DFT results

PbPdO₂ (space group Imma), gap: HSE06, wavelength: 248, period: 100, width: 30, height: 150 by an index that was given by hand (remark: with an index that was given by hand) => extinction ratio of the wire grid at 248 nm 59.5 dB, wire-grid polarizer transmittance at 248 nm 41 %, film RI at 248 nm 2.77, thin-film extinction coefficient (k) at λ = 248 nm 1.63
Ti₄V₂O₁₃ (space group C2/c), gap: HSE06, wavelength: 248, period: 100, width: 30, height: 150 by an index that was given by hand (remark: with an index that was given by hand) => extinction ratio of the wire grid at 248 nm 52.9 dB, wire-grid polarizer transmittance at 248 nm 41 %, film RI at 248 nm 2.75, thin-film extinction coefficient (k) at λ = 248 nm 1.67
SrLa₂Se₄ (space group I4̄2d), gap: G0W0, wavelength: 248, period: 100, width: 30, height: 150 by Meep, on r2SCAN with the gap of G0W0@r2SCAN => extinction ratio of the wire grid at 248 nm 44.5 dB, wire-grid polarizer transmittance at 248 nm 35 %
Co17Al15 (space group P4/mmm) by Meep, on r2SCAN => extinction ratio of the wire grid at 248 nm 49.0 dB, wire-grid polarizer transmittance at 248 nm 39 %
Cs2MgZn2Te4 (space group Ibam) by Meep, on r2SCAN with the gap of HSE06 => extinction ratio of the wire grid at 248 nm 45.3 dB, wire-grid polarizer transmittance at 248 nm 39 %
AgBiTi2O6 (space group R3) by Meep, on r2SCAN with the gap of HSE06 => extinction ratio of the wire grid at 248 nm 22.4 dB, wire-grid polarizer transmittance at 248 nm 46 %
chalcopyrite LiInTe₂ (space group I4̄2d), gap: G0W0, wavelength: 248, period: 100, width: 30, height: 150 by Meep, on r2SCAN+rVV10 with the gap of G0W0@r2SCAN => extinction ratio of the wire grid at 248 nm 45.0 dB, wire-grid polarizer transmittance at 248 nm 42 %
La2NiIrSi2 (space group Imm2), gap: HSE06, wavelength: 248, period: 100, width: 30, height: 150 by Meep, on r2SCAN => extinction ratio of the wire grid at 248 nm 27.9 dB, wire-grid polarizer transmittance at 248 nm 44 %
NbVO₅ (space group C2) by Meep, on r2SCAN+U with the gap of HSE06 => extinction ratio of the wire grid at 248 nm 38.6 dB, wire-grid polarizer transmittance at 248 nm 42 %
WO₃ (space group R3̄c) by Meep, on r2SCAN with the gap of HSE06 => extinction ratio of the wire grid at 248 nm 34.6 dB, wire-grid polarizer transmittance at 248 nm 44 %
CuCoO2 (space group P63/mmc) by Meep, on r2SCAN+U with the gap of HSE06 => extinction ratio of the wire grid at 248 nm 48.5 dB, wire-grid polarizer transmittance at 248 nm 39 %
3R-AgRhO₂ by Meep, on r2SCAN with the gap of HSE06 => extinction ratio of the wire grid at 248 nm 44.9 dB, wire-grid polarizer transmittance at 248 nm 41 %
CaLaAgSeS₂ (space group Pnma), gap: HSE06, wavelength: 248, period: 100, width: 27, height: 150 by Meep, on r2SCAN with the gap of HSE06 => extinction ratio of the wire grid at 248 nm 49.5 dB, wire-grid polarizer transmittance at 248 nm 50 %
Pb₆TiO₈ (space group P2₁/c), gap: HSE06, wavelength: 248, period: 100, width: 30, height: 150 by Meep, on r2SCAN with the gap of HSE06 => extinction ratio of the wire grid at 248 nm 49.9 dB, wire-grid polarizer transmittance at 248 nm 41 %
Mo2IrB3 (space group Cmcm), gap: HSE06, wavelength: 248, period: 100, width: 30, height: 150 by Meep, on r2SCAN+rVV10 => extinction ratio of the wire grid at 248 nm 39.9 dB, wire-grid polarizer transmittance at 248 nm 41 %
Ni₂PdPtO₆ (space group R3) by Meep, on r2SCAN+U with the gap of HSE06 => extinction ratio of the wire grid at 248 nm 44.0 dB, wire-grid polarizer transmittance at 248 nm 42 %